DFT results

Crystal & System & Theory & Remark & Result \\
\hline
reactant complex of the gas-phase abstraction Ni(tmeda)Cl2 + H → Ni(tmeda)Cl + HCl & doublet; tmeda: tetramethylethylenediamine & ωB97X-D3(BJ) & - & entropy relative to the separated reactants at 298 K and 1 bar -115.6 J/(mol K); length of the additional Ni-H bond between the two reactants 1.41 angstrom; Ni-H Mayer bond order (extra bond between the reactants) 0.80; overall charge on the first reactant's atoms by Hirshfeld (stockholder) partitioning -0.02 e; sum of atomic spin populations over the first reactant 1.10 \\
SiGe (F-43m) with Sb replacing 3.7% of the Ge atoms (8.7×10²⁰ cm⁻³) & ordered alloy, periodically repeated neutral dopants, lattice constants fixed at the undoped r2SCAN values, no SOC & TASK on r2SCAN geometries & not checked against measurements & number of free electrons per dopant atom 1 \\
gaseous MoF2Cl2 & name: dichlorodifluoromolybdenum & CCSD(T)//ωB97X-D3(BJ) & not checked against measurements & vertical ionisation energy (VIE) 9.30 eV; AIE 9.06 eV; E(neutral) − E(anion) with both at the neutral equilibrium geometry 1.52 eV; adiabatic EA 2.66 eV; first VDE of the corresponding monoanion 3.71 eV \\
amorphous InGaZnO$_{4}$ & O atom (bonded to 1 Ga and 2 Zn at 1.81 to 1.97 Å), defect-free, melt-quenched sample 8 & HSE06 on r2SCAN geometries & such values missed their lab check; a learned potential made the glass & C_Q(¹⁷O) 6.46 MHz \\